Calculations on Li2GeMoN4 (I-4, tetragonal) with DFT-LDA (remark: doubtful) yield a hole mass (harmonic mean over directions) of 2.009 m_e.
Calculations on MnFePtNi3 (P4mm, tetragonal) with BEEF-vdW yield a net moment of 1.38 μB/atom.
With HSE06+D3(BJ), we obtain for HfMoS4 (Pm) (remark: without LO-TO splitting) a top optical phonon of 420 cm-1.
With GGA-PBEsol, we obtain for RbHg4P2Bi (R-3m, rhombohedral) (remark: without LO-TO splitting) a top optical phonon of 223 cm-1.
Calculations on Cd2ZnS2Te (I-4m2, tetragonal) with DD-PBE0 yield a calculated smallest direct gap of 1.561 eV.
With GGA-PBEsol, we obtain for LaZn3Si (P4mm, tetragonal) a lowest optical phonon at the zone centre (negative if imaginary) of 68.73 cm⁻¹, a resistivity from phonons at 300 K (in the basal plane) of 27.17 μΩ cm, a resistivity from phonons at 300 K (along c) of 23.94 μΩ cm, an electron-phonon coupling constant λ of 0.409 and an electrons' mean free path at 300 K of 8.875 nm.
Calculations on In6P5As (Pmm2) with DFT-LDA yield a mean electron mass of 0.03 m_e.
Calculations on InGaAl2N4 (P-42m, tetragonal) (+0.8% biaxial strain in the (110) plane) with TASK yield a calculated band gap of 2.93 eV.
Calculations on HfZrNi4 (F-43m) with vdW-DF yield a volume of 14.5 Å³/atom.
Calculations on Ba2YZrO6 (C2/m, monoclinic) with GAM yield a volume of 16.4 Å³/atom.
Calculations on Ta3TiMo2 (P4/mmm) with HSE yield a calculated band gap of 0.00 eV.
With r2SCAN+D3(BJ), we obtain for VSbO5 (P4/nmm, tetragonal) a lowest optical phonon at the zone centre (negative if imaginary) of -97.12 cm⁻¹.
With DFT-LDA, we obtain for MnCo2AuN (P4/mmm) a net moment of 0.88 μB/atom.
Calculations on Cd5STe4 (R3m, rhombohedral) with GGA-PBEsol yield a lowest optical phonon at the zone centre (negative if imaginary) of 20.95 cm⁻¹, a mean lattice thermal conductivity at 300 K of 3.526 W/(m K), a lattice thermal conductivity across the c axis at 300 K of 3.611 W/(m K) and a mean lattice thermal conductivity at 300 K with a single isotope of each element of 3.567 W/(m K).
Calculations on LaSc2Ga3 (P4/mmm) with vdW-DF-cx yield a density of states within about 0.4 eV of the Fermi level of 0.619 states/eV per atom.
Calculations on In4N3P (P3m1, trigonal) with GFN1-xTB (tight binding) yield a lowest optical phonon at the zone centre (negative if imaginary) of 34.95 cm⁻¹.